Simulation summary

Formula; Symmetry; Case; Theory; Remark; Result
sinoite (disilicon dinitride oxide); -; P_Si–B_Si, ground-state structure at each charge state q; HSE06; not checked against measurements; "lowest principal elastic dipole moment at charge 0 (positive sign: defect expands the lattice) -12.2 eV; intermediate eigenvalue of the elastic dipole tensor in charge state 0 (positive for lattice expansion) -8.3 eV; largest eigenvalue of the defect force-dipole tensor at charge 0 (positive when the defect expands the lattice) 2.4 eV"
HZO (HfZrO4); No. 7; V_O–Al_Zr, polar orthorhombic phase, Hf and Zr in alternate (001) planes, charge 0, spin 1/2, on the O site with 2 Hf and 2 Zr at a mean 2.19 Å, about C1 symmetry, nucleus: Hf with 6 O at 2.03 to 2.23 Å, 3.52 Å from the atom with the most spin; HSE06; "hardly checked against measurements for such a metal; the isotropic part lacks core polarization"; "¹⁷⁷Hf principal hyperfine coupling constant (smallest in magnitude) 70.4 MHz; hafnium-177 hyperfine interaction tensor eigenvalue with the middle absolute value 75.6 MHz; hafnium-177 hyperfine interaction tensor eigenvalue farthest from zero 104 MHz"
alpha-gallium nitride; -; Ga_i–P_N, ground-state structure at each charge state q; DD-r2SCAN; not checked against measurements; "relaxation volume in charge state +1 with the Fermi level at the valence band maximum 32.2 Å^3; relaxation volume in charge state +1 with the Fermi level at the conduction band minimum 38.2 Å^3; dE_f/dε_∥ ((001) biaxial strain, tension positive, charge state +1, EF = E_VBM) -424 meV/%; lowest slope of formation energy vs. tensile strain among defect orientations, uniaxial stress along [100], charge +1, Fermi level at the valence band maximum -202 meV/%; max. dE_f/dε over orientations (uniaxial stress ∥ [100], tensile ε > 0, q = +1, EF = E_VBM) -83 meV/%"
Al(C2H5)3_ad on the CoAl(110) facet terminated by both Al and Co and already bearing CO at a surface density of 4.4 nm⁻²; -; 0.91 nm² surface supercell; rev-vdW-DF2; "a bond is so stretched that an adsorbate may be little more than its pieces; a pose with a barely broken bond is lower; an adsorbed state may be short-lived; it may split as it lands"; d_Al–C of the adsorbed species 2.00 angstrom
bare tetragonal SrTiO3(001), TiO2-ended; -; ordered monolayer of the carboxylic acid C13H26O2 (R-COOH → RCOO* + H*, R = dodecyl, H* on a surface anion), 3.3 molecules/nm², 1 per cell; rev-vdW-DF2; -; "n(gauche) for the tail bonds 0 per cell; mean number of adsorbate–substrate bonds 2 per molecule; avg. bond length, adsorbate O to substrate Ti 2.05 angstrom"
CHCHO* dissociation into HCO* and CH* on Rh(100); -; -; r2SCAN+rVV10//rev-vdW-DF2; the same calculation in rev-vdW-DF2 missed its lab check; Ea from the adsorbed reactant 1.20 eV
α-quartz silica; No. 154; Zr_Si–Hf_Si, charge +1, spin 1/2, about C1 symmetry, nucleus: Hf with 4 O at 1.90 to 2.08 Å, part of the defect, 2.08 Å from the atom with the most spin; PBEsol on HSE06 geometries; the isotropic part lacks core polarization; "A_iso(¹⁷⁷Hf) -21.4 MHz; axial part (A∥ − A_iso)/2 of the ¹⁷⁷Hf hyperfine tensor 4.44 MHz"
reactant complex of the gas-phase oxidative addition Rh(C2H4)(acac) + HBr → RhH(C2H4)(acac)Br; -; "singlet; acac: acetylacetonate"; r2SCAN-D4//ωB97X-D3(BJ); not checked against measurements; enthalpy relative to the separated reactants at 298 K -79.7 kJ mol⁻¹
bare Ta(110); -; "surface Ta atom (bonded to H and 10 Ta; level with the adsorbate-free surface's top heavy atom) beside reacted AlMe2Cl (split into C2H5Al (on Ta), H (on Ta) and Cl (on Ta)), coverage 0.81 per nm²"; r2SCAN on r2SCAN+rVV10 geometries; other products may be lower; "ground-state Bader charge of Ta 0.14 e; net Bader charge of the core-ionized tantalum atom, core-hole charge included -0.58 e"
a-InGaO (In:Ga = 2:1); -; "In atom (with a share of the trapped electrons; neighbours O at 2.06, 2.11 and 2.13 Å; nearest metal Ga at 2.64 Å; 5.34 Å from the defect) at interstitial H (charge -1; as a hydroxyl; nearest metals In at 2.5 Å, In at 2.7 Å, In at 2.7 Å, In at 2.7 Å and In at 2.8 Å)"; HSE06 ΔSCF on r2SCAN geometries; "not checked against measurements; a learned potential made the glass; metals trap two of the electrons, and in HSE06 such forms are almost never as stable as charge +1; includes a lasting rearrangement of the glass; without the cell's charged background, about 0.2 eV higher per unit of positive charge"; indium 3d core-level binding energy minus its mean value in the film without defects -0.01 eV
hydroxylated monoclinic ZrO2(-111), with 4.5 bridging OH per nm²; -; "surface O atom (bonded to H and Zr, and to Si of the adsorbate; 0.2 Å above the adsorbate-free surface's top heavy atom) beside intact adsorbed SiH2Cl2, coverage 0.75 per nm²"; r2SCAN+rVV10; "at best metastable, as a reacted form is lower; a bond of the surface opens"; "internuclear distance of the oxygen-hydrogen bond 0.96 angstrom; internuclear distance of the oxygen-zirconium bond 2.21 angstrom; r(O_surf–Si_ads) 1.79 angstrom"
orthorhombic dimolybdenum carbide (Mo2C); No. 60; point defect N_i, N at its most stable position, relative to N2 gas; r2SCAN+rVV10 on rescaled r2SCAN geometries; "not checked against measurements; the lowest interstitial has a host atom off its site, which may take a high barrier to reach; in the undisturbed crystal it would dissolve less, bind to vacancies more strongly and perhaps move faster"; "solution energy without ZPE correction 0.49 eV; solution energy including r2SCAN zero-point energy 0.50 eV"
ethanoic acid adsorbed on the clean (110) face of IrO2; -; intact molecule, surface coverage 0.83 nm^-2; r2SCAN+rVV10; "the thin slab distorts; at best metastable, as a reacted form is lower in r2SCAN+rVV10"; "surface deformation energy 0.11 eV; adsorbate deformation energy 0.16 eV; adsorbate-surface interaction energy relative to the deformed fragments -2.38 eV; dispersion component of the adsorption energy from the nonlocal correlation functional -0.33 eV"
β-silicon nitride; No. 176; C_Si–Al_Si, N↑ − N↓ equivalent to 2 μB at q = +1 and 1 μB at q = 0; DD-r2SCAN; "the same atoms are lower as another defect; from an extrapolated curve; such barriers missed their lab check, and real ones can be far lower"; "classical hole capture barrier at charge 0 from the configuration coordinate diagram 0.02 eV; activation barrier for capture of a hole at charge 0, Marcus model 0.03 eV"
cubic nickel disilicide (NiSi2); No. 225; point defect In_Ni, chemical potentials bounded by the elemental phases or spontaneous vacancy formation, competing compounds not considered; r²SCAN; not checked against measurements; "defect formation energy of dissolved In, Ni-rich chemical potentials, bulk In reference 4.97 eV; defect formation energy of dissolved In, Si-rich chemical potentials, bulk In reference 4.64 eV"
O vacancy with added H near the interface of monoclinic HfO2(001) on amorphous SiO2; -; 5.9 Å from interface 1 in m-HfO2; TASK; "one site in one model; includes a wider rearrangement of the stack; its depth differs with its charge; the same calculation in HSE06 missed its lab check"; +1/-1 transition energy with respect to the valence-band top of monoclinic HfO2 4.86 eV